Ba-site C in tetragonal barium titanium oxide was studied in DD-RSH-CAM (remark: the perfect host is probably unstable at 0 K), where its E_CBM - E(2+/0) equals 0.35 eV. a-In2O3 with interstitial O (at a site where it rests at charge 0 as a peroxide ion, with O bonded to In at 2.20 Å, In at 2.49 Å, In at 2.58 Å, In at 2.65 Å, and O bonded to In at 2.21 Å, In at 2.27 Å, In at 2.31 Å) was studied in DFT (r2SCAN) (remark: a learned potential made the glass; not checked against measurements, and a related check on crystals missed; a single hole may be bound too weakly; one site in one model; a lower form of another sort isn't counted), where its E_CBM - E(0/-) equals 0.02 eV, its E_CBM - E(-/2-) equals 0.78 eV, its E(0/-) - E_VBM equals 0.93 eV and its E(-/2-) - E_VBM equals 0.17 eV. H at an interstitial site in amorphous In-Hf oxide (In:Hf = 5:1 at. ratio) (simulation cell of 155 atoms, sample ID 4) was studied in hybrid DFT (HSE06) (remark: a learned potential made the glass; not checked against measurements; the RPA puts such levels lower in energy), where its (+1/-1) transition level below the conduction band minimum (most stable site for each charge state, hydride only for charge -1) equals -0.97 eV and its energy of the conduction band minimum relative to the (+1/-1) transition level, between each charge state's most favourable site equals -0.20 eV. H at an interstitial site in amorphous In-Al oxide (In:Al = 2:1 at. ratio) (site-averaged) was studied in DD-PBE0 (remark: a learned potential made the glass; not checked against measurements), where its thermodynamic transition level (+1/-1) below E_C (only the hydride considered at q = -1) equals -0.36 eV. O at an interstitial site in amorphous In-Zn oxide (In:Zn = 1:5 at. ratio) (site adopting a peroxide structure at charge 0, where one O sits 2.16 and 2.21 Å from two In and the other 1.97 and 2.00 Å from two Zn) was studied in HSE06 (relaxed in HSE06) (remark: a learned potential made the glass; not checked against measurements, and a related check on crystals missed; one site in one model; includes a lasting rearrangement of the glass; a lower form of another sort isn't counted), where its E_CBM - E(0/-) equals 0.65 eV and its E(0/-) - E_VBM equals 1.36 eV. Within HISS, O at an interstitial site in amorphous In-Zn oxide (In:Zn = 2:1 at. ratio) (at a site where it rests at charge 0 as a peroxide ion, with O bonded to In at 2.16 Å, In at 2.36 Å, In at 2.43 Å, In at 2.57 Å, and O bonded to In at 2.20 Å, In at 2.31 Å) (remark: a learned potential made the glass; not checked against measurements, and a related check on crystals missed; a single hole may be bound too weakly; one site in one model; a lower form of another sort isn't counted) is found to have an E_CBM - E(-/2-) of 1.50 eV and an E(-/2-) - E_VBM of 1.27 eV. Within hybrid DFT (HSE06), self-trapped holes (a peroxide at charge +2) in amorphous In-Ga-Zn oxide (In:Ga:Zn = 2:1:2) (on atoms within a few Å of an O site at the top of the valence band, originally bonded to Zn at 1.91 Å, Zn at 1.95 Å, In at 2.04 Å, Zn at 2.22 Å) (remark: a learned potential made the glass; not checked against measurements, and a related check on crystals missed; a single hole may be bound too weakly; one site in one model) is found to have an E_CBM - E(2+/+) of 1.28 eV and an E(2+/+) - E_VBM of 1.10 eV. C on S's site in 2H-MoS2 (P63/mmc) was studied in hybrid DFT (HSE06), where its E_CBM - E(0/-) equals 0.69 eV. Interstitial Mo in ordered In0.125Al0.875N (Cm) (ordered alloy) was studied in r2SCAN with HSE06 band edges (remark: a lower state may be missing; less sure for a partly filled d or f shell; the host's gap may be too narrow), where its E_CBM - E(+/0) equals 0.55 eV. Within hybrid DFT (HSE06), Ag on Pb's site in PbZrO3 (Pbam) (on the 4h site with 8 O neighbours at a mean 2.73 Å) (remark: less sure for a partly filled d or f shell; a charge may not be stable; the host's gap is unsure) is found to have an E_CBM - E(-/3-) of 0.25 eV. Nb-site W in B-niobia was studied in hybrid DFT (HSE06) (remark: spin-orbit coupling matters here, and is left out; less sure for a partly filled d or f shell; a lower state may be missing; a charge may not be stable; the host's gap is unsure), where its E_CBM - E(0/-) equals 0.02 eV. the chlorine-on-oxygen substitutional defect in amorphous indium-gallium-zinc oxide (In:Ga:Zn molar ratio of 1:3:2) (fourfold O site in the pristine host, with Ga at 1.82 Å and Zn at 1.99, 2.00 and 2.02 Å) was studied in HISS (remark: a learned potential made the glass; not checked against measurements; one site in one model; one of its charges may have a lower form; includes a lasting rearrangement of the glass), where its E_CBM - E(+/-) equals 0.01 eV. chlorine substituting for oxygen in amorphous InGaZnO4 generated with a cooling rate of 270 K/ps (in place of an O atom that was bonded to two Zn (1.87, 1.98 Å) and two In (2.08, 2.22 Å)) was studied in DFT (r2SCAN) (remark: a learned potential made the glass; not checked against measurements; one site in one model; one of its charges may have a lower form; includes a lasting rearrangement of the glass), where its E_CBM - E(+/-) equals -0.91 eV. Within DD-PBE0, oxygen interstitial (O_i) in a-In-Ga-Zn-O with In:Ga:Zn = 4:2:3 (at a site where it rests at charge 0 as a peroxide ion, with O bonded to In at 2.12 Å, In at 2.20 Å, In at 2.55 Å, and O bonded to Zn at 1.94 Å, In at 2.18 Å, Ga at 2.23 Å) (remark: a learned potential made the glass; not checked against measurements, and a related check on crystals missed; a single hole may be bound too weakly; one site in one model; includes a lasting rearrangement of the glass) is found to have an E_CBM - E(0/-) of 0.84 eV. A F substitutional in trigonal tellurium (P3121) was studied in DD-RSH-CAM (remark: an unsure finite-size correction; spin-orbit coupling matters here, and is left out; a charge may not be stable; this method missed its lab check), where its E_CBM - E(+/0) equals 0.29 eV and its E_CBM - E(0/-) equals 0.29 eV. Within HSE06 (relaxed in HSE06), hydrogen interstitial (H_i) in a-In-Ga-Sn-O with In:Ga:Sn = 4:1:1 (site-averaged) (remark: a learned potential made the glass; not checked against measurements; the RPA puts such levels lower in energy) is found to have a thermodynamic transition level (+1/-1) below E_C (only the hydride considered at q = -1) of -1.33 eV.